Computed values

Compound	Space group	Theory	Shear modulus (VRH average) [GPa]	Hill Young's modulus EH [GPa]	Elastic constant C11 [GPa]	Elastic constant C12 [GPa]	Elastic constant C44 [GPa]	Hill-averaged Poisson ratio
cubic La4SbBi3	Pm-3m	PET-MAD-S 1.6 (machine-learned potential)	24.44	61.02	100.3	10.44	15.86	0.248